Computed values

Task: estimate the r²SCAN+rVV10 result for Ba4SbTe2I in P2/m.
Answer: 5p-projected electron count per Ba site in the occupied bands 6.0, DOS-weighted average of E − E_VBM over occupied Ba 5p states -13.75 eV, 5s-projected electron count per Sb site in the occupied bands 1.8, DOS-weighted average of E − E_VBM over occupied Sb 5s states -7.54 eV, 5p-projected electron count per Sb site in the occupied bands 5.0 and DOS-weighted average of E − E_VBM over occupied Sb 5p states -0.67 eV

Task: estimate the r²SCAN+rVV10 result for Fr2PdBr5 in P4/mmm.
Answer: 4d-projected electron count per Pd site in the occupied bands 8.7, DOS-weighted average of E − E_VBM over occupied Pd 4d states -3.32 eV, 4p-projected electron count per Br site in the occupied bands 5.4 and DOS-weighted average of E − E_VBM over occupied Br 4p states -2.26 eV

Q: What does DFT-r2SCAN give for CaY2Pd4Ga2 intermetallic in C2/m?
A: The 4d-projected electron count per Y site in the occupied bands is 1.9, the EF-referenced center of mass of the occupied Y 4d partial DOS is -2.43 eV, the 4d-projected electron count per Pd site in the occupied bands is 9.3, the EF-referenced center of mass of the occupied Pd 4d partial DOS is -3.44 eV, the 4s-projected electron count per Ga site in the occupied bands is 1.3 and the EF-referenced center of mass of the occupied Ga 4s partial DOS is -6.72 eV.

Task: estimate the DFT-r2SCAN result for HfTiPd2Cu2In2 in P-4m2.
Answer: 5d-projected electron count per Hf site in the occupied bands 3.1, EF-referenced center of mass of the occupied Hf 5d partial DOS -2.64 eV, 3d-projected electron count per Ti site in the occupied bands 2.9, EF-referenced center of mass of the occupied Ti 3d partial DOS -1.78 eV, 4d-projected electron count per Pd site in the occupied bands 9.2 and EF-referenced center of mass of the occupied Pd 4d partial DOS -3.71 eV

Task: estimate the DFT-r2SCAN result for the strontium hafnium nitride SrHfN2 in I-42d.
Answer: 5d-projected electron count per Hf site in the occupied bands 2.2, DOS-weighted average of E − E_VBM over occupied Hf 5d states -2.06 eV, 2p-projected electron count per N site in the occupied bands 4.4 and DOS-weighted average of E − E_VBM over occupied N 2p states -1.51 eV

Q: What does DFT-r2SCAN give for Y3Pd7 intermetallic in C2/m?
A: The 4d-projected electron count per Y site in the occupied bands is 2.0, the EF-referenced center of mass of the occupied Y 4d partial DOS is -2.90 eV, the 4d-projected electron count per Pd site in the occupied bands is 9.3 and the EF-referenced center of mass of the occupied Pd 4d partial DOS is -3.01 eV.

Q: What does r²SCAN+rVV10 give for the francium potassium thallium bromide Fr2KTlBr6 in Fm-3m?
A: The 3p-projected electron count per K site in the occupied bands is 6.0, the DOS-weighted average of E − E_VBM over occupied K 3p states is -11.71 eV, the 6s-projected electron count per Tl site in the occupied bands is 1.1, the DOS-weighted average of E − E_VBM over occupied Tl 6s states is -5.55 eV, the 6p-projected electron count per Tl site in the occupied bands is 1.4 and the 4p-projected electron count per Br site in the occupied bands is 5.5.

Task: estimate the r²SCAN+rVV10 result for Cs3GaP2 in P21/c.
Answer: 5p-projected electron count per Cs site in the occupied bands 5.9, DOS-weighted average of E − E_VBM over occupied Cs 5p states -9.51 eV, 4s-projected electron count per Ga site in the occupied bands 1.1, DOS-weighted average of E − E_VBM over occupied Ga 4s states -6.73 eV, 4p-projected electron count per Ga site in the occupied bands 2.0 and 3p-projected electron count per P site in the occupied bands 4.3

Q: What does DFT-r2SCAN give for La4NiRh2 intermetallic in Fdd2?
A: The 5d-projected electron count per La site in the occupied bands is 2.1, the EF-referenced center of mass of the occupied La 5d partial DOS is -2.06 eV, the 4f-projected electron count per La site in the occupied bands is 0.2, the EF-referenced center of mass of the occupied La 4f partial DOS is -2.05 eV, the 3d-projected electron count per Ni site in the occupied bands is 8.9 and the EF-referenced center of mass of the occupied Ni 3d partial DOS is -1.98 eV.

Task: estimate the r²SCAN+rVV10 result for the potassium yttrium actinium selenide K2YAcSe4 in P2/m.
Answer: 4p-projected electron count per Se site in the occupied bands 4.9 and DOS-weighted average of E − E_VBM over occupied Se 4p states -1.23 eV

Task: estimate the DFT-r2SCAN result for Ti2InN in P63/mmc.
Answer: 3d-projected electron count per Ti site in the occupied bands 2.7, EF-referenced center of mass of the occupied Ti 3d partial DOS -2.53 eV, 5s-projected electron count per In site in the occupied bands 1.1, EF-referenced center of mass of the occupied In 5s partial DOS -6.01 eV, 5p-projected electron count per In site in the occupied bands 2.3 and EF-referenced center of mass of the occupied In 5p partial DOS -3.34 eV

Q: What does DFT-r2SCAN give for SrPt4Zn8 intermetallic in I4/mmm?
A: The 5d-projected electron count per Pt site in the occupied bands is 9.3, the EF-referenced center of mass of the occupied Pt 5d partial DOS is -3.67 eV, the 3d-projected electron count per Zn site in the occupied bands is 10 and the EF-referenced center of mass of the occupied Zn 3d partial DOS is -7.60 eV.

Q: What does DFT-r2SCAN give for MgRhCu2 in F-43m?
A: The 4d-projected electron count per Rh site in the occupied bands is 8.9, the EF-referenced center of mass of the occupied Rh 4d partial DOS is -2.13 eV, the 3d-projected electron count per Cu site in the occupied bands is 9.8 and the EF-referenced center of mass of the occupied Cu 3d partial DOS is -2.83 eV.

Task: estimate the DFT-r2SCAN result for CrAu14Sn in Amm2.
Answer: 3d-projected electron count per Cr site in the occupied bands 5.0, EF-referenced center of mass of the occupied Cr 3d partial DOS -1.67 eV, 5d-projected electron count per Au site in the occupied bands 9.8, EF-referenced center of mass of the occupied Au 5d partial DOS -4.39 eV, 5s-projected electron count per Sn site in the occupied bands 1.6 and EF-referenced center of mass of the occupied Sn 5s partial DOS -7.72 eV

Task: estimate the r²SCAN+rVV10 result for CH3KO4S in P21/c.
Answer: 3p-projected electron count per K site in the occupied bands 6.0, DOS-weighted average of E − E_VBM over occupied K 3p states -10.76 eV, 1s-projected electron count per H site in the occupied bands 0.7, DOS-weighted average of E − E_VBM over occupied H 1s states -4.44 eV, 2p-projected electron count per C site in the occupied bands 3.0 and DOS-weighted average of E − E_VBM over occupied C 2p states -4.57 eV

Task: estimate the DFT-r2SCAN result for the thallium bismuth vanadium oxide TlBi3V2O10 in P1.
Answer: 6p-projected electron count per Bi site in the occupied bands 1.3, DOS-weighted average of E − E_VBM over occupied Bi 6p states -3.88 eV, 3d-projected electron count per V site in the occupied bands 3.0, DOS-weighted average of E − E_VBM over occupied V 3d states -3.59 eV, 2p-projected electron count per O site in the occupied bands 4.9 and DOS-weighted average of E − E_VBM over occupied O 2p states -2.70 eV

Task: estimate the r²SCAN+rVV10 result for ThCs2Po3 in C2/m.
Answer: 5p-projected electron count per Cs site in the occupied bands 6.0, DOS-weighted average of E − E_VBM over occupied Cs 5p states -8.35 eV, 6d-projected electron count per Th site in the occupied bands 2.3, DOS-weighted average of E − E_VBM over occupied Th 6d states -1.72 eV, 5f-projected electron count per Th site in the occupied bands 0.6 and DOS-weighted average of E − E_VBM over occupied Th 5f states -0.46 eV

Task: estimate the DFT-r2SCAN result for Y2Mn2Cu15 intermetallic in R-3m.
Answer: 4d-projected electron count per Y site in the occupied bands 2.2, EF-referenced center of mass of the occupied Y 4d partial DOS -2.72 eV, 3d-projected electron count per Mn site in the occupied bands 5.6, EF-referenced center of mass of the occupied Mn 3d partial DOS -3.45 eV, 3d-projected electron count per Cu site in the occupied bands 9.8 and EF-referenced center of mass of the occupied Cu 3d partial DOS -3.23 eV

Q: What does r²SCAN+rVV10 give for the niobium molybdenum telluride NbMoTe4 in C2/m?
A: The 5p-projected electron count per Te site in the occupied bands is 4.1 and the EF-referenced center of mass of the occupied Te 5p partial DOS is -3.19 eV.

Q: What does DFT-r2SCAN give for NiGaSi in P4/nmm?
A: The 3p-projected electron count per Si site in the occupied bands is 2.8 and the EF-referenced center of mass of the occupied Si 3p partial DOS is -4.53 eV.

Q: What does DFT-r2SCAN give for ZrTiFe2 intermetallic in P4/mmm?
A: The 4d-projected electron count per Zr site in the occupied bands is 3.3, the EF-referenced center of mass of the occupied Zr 4d partial DOS is -2.23 eV, the 3d-projected electron count per Ti site in the occupied bands is 2.9, the EF-referenced center of mass of the occupied Ti 3d partial DOS is -1.64 eV, the 3d-projected electron count per Fe site in the occupied bands is 6.9 and the EF-referenced center of mass of the occupied Fe 3d partial DOS is -1.95 eV.

Task: estimate the r²SCAN+rVV10 result for ThRb2I4Cl2 in C2/m.
Answer: 4p-projected electron count per Rb site in the occupied bands 6.0, DOS-weighted average of E − E_VBM over occupied Rb 4p states -9.90 eV, 6d-projected electron count per Th site in the occupied bands 2.2, 5f-projected electron count per Th site in the occupied bands 0.6, DOS-weighted average of E − E_VBM over occupied Th 5f states -1.20 eV and 5p-projected electron count per I site in the occupied bands 5.4

Q: What does DFT-r2SCAN give for Ni5Ga3Sn2 intermetallic in Cmcm?
A: The 3d-projected electron count per Ni site in the occupied bands is 8.9, the EF-referenced center of mass of the occupied Ni 3d partial DOS is -2.06 eV, the 4s-projected electron count per Ga site in the occupied bands is 1.2, the EF-referenced center of mass of the occupied Ga 4s partial DOS is -6.98 eV, the 4p-projected electron count per Ga site in the occupied bands is 2.3 and the EF-referenced center of mass of the occupied Ga 4p partial DOS is -4.16 eV.

Q: What does DFT-r2SCAN give for CeNiGa6 intermetallic in P4/mmm?
A: The 4s-projected electron count per Ga site in the occupied bands is 1.0, the EF-referenced center of mass of the occupied Ga 4s partial DOS is -7.07 eV, the 4p-projected electron count per Ga site in the occupied bands is 2.1 and the EF-referenced center of mass of the occupied Ga 4p partial DOS is -3.85 eV.

Q: What does DFT-r2SCAN give for Sc6TeSe5 in C2/m?
A: The 4p-projected electron count per Se site in the occupied bands is 4.7 and the EF-referenced center of mass of the occupied Se 4p partial DOS is -5.29 eV.

Task: estimate the r²SCAN+rVV10 result for the lithium thallium cadmium iodide Li3Tl3CdI8 in R-3m.
Answer: 6s-projected electron count per Tl site in the occupied bands 2.0, DOS-weighted average of E − E_VBM over occupied Tl 6s states -4.36 eV, 6p-projected electron count per Tl site in the occupied bands 1.0, 4d-projected electron count per Cd site in the occupied bands 10, DOS-weighted average of E − E_VBM over occupied Cd 4d states -8.28 eV and 5p-projected electron count per I site in the occupied bands 5.5

Q: What does r²SCAN+U give for the magnesium indium chromium oxide MgInCrO4 in P4122?
A: The 5s-projected electron count per In site in the occupied bands is 0.6, the DOS-weighted average of E − E_VBM over occupied In 5s states is -5.51 eV, the 5p-projected electron count per In site in the occupied bands is 0.8, the DOS-weighted average of E − E_VBM over occupied In 5p states is -3.93 eV, the 3d-projected electron count per Cr site in the occupied bands is 4.1 and the DOS-weighted average of E − E_VBM over occupied Cr 3d states is -1.92 eV.

Q: What does DFT-r2SCAN give for YNbNi in Pmmn?
A: The 4d-projected electron count per Y site in the occupied bands is 2.1, the EF-referenced center of mass of the occupied Y 4d partial DOS is -1.76 eV, the 4d-projected electron count per Nb site in the occupied bands is 4.3, the EF-referenced center of mass of the occupied Nb 4d partial DOS is -1.98 eV, the 3d-projected electron count per Ni site in the occupied bands is 8.8 and the EF-referenced center of mass of the occupied Ni 3d partial DOS is -2.12 eV.

Task: estimate the DFT-r2SCAN result for the zirconium copper carbide Zr3CuC in Cmcm.
Answer: 4d-projected electron count per Zr site in the occupied bands 3.0, EF-referenced center of mass of the occupied Zr 4d partial DOS -1.94 eV, 3d-projected electron count per Cu site in the occupied bands 9.6, EF-referenced center of mass of the occupied Cu 3d partial DOS -3.45 eV, 2p-projected electron count per C site in the occupied bands 3.3 and EF-referenced center of mass of the occupied C 2p partial DOS -2.98 eV

Task: estimate the r²SCAN+U+rVV10 result for RbTl2MnI6 in P1.
Answer: 4p-projected electron count per Rb site in the occupied bands 6.0, EF-referenced center of mass of the occupied Rb 4p partial DOS -10.67 eV, 6s-projected electron count per Tl site in the occupied bands 1.8, EF-referenced center of mass of the occupied Tl 6s partial DOS -4.77 eV, 6p-projected electron count per Tl site in the occupied bands 1.1 and 3d-projected electron count per Mn site in the occupied bands 5.2

Task: estimate the DFT-r2SCAN result for the strontium nickel germanide SrNiGe in P213.
Answer: 3d-projected electron count per Ni site in the occupied bands 9.0, EF-referenced center of mass of the occupied Ni 3d partial DOS -1.84 eV, 4s-projected electron count per Ge site in the occupied bands 1.6, EF-referenced center of mass of the occupied Ge 4s partial DOS -8.69 eV, 4p-projected electron count per Ge site in the occupied bands 3.6 and EF-referenced center of mass of the occupied Ge 4p partial DOS -2.58 eV

Q: What does DFT-r2SCAN give for GaBaGeH in P3m1?
A: The 5p-projected electron count per Ba site in the occupied bands is 6.0, the DOS-weighted average of E − E_VBM over occupied Ba 5p states is -13.28 eV, the 4s-projected electron count per Ga site in the occupied bands is 1.1, the DOS-weighted average of E − E_VBM over occupied Ga 4s states is -6.87 eV, the 4p-projected electron count per Ga site in the occupied bands is 2.2 and the DOS-weighted average of E − E_VBM over occupied Ga 4p states is -3.59 eV.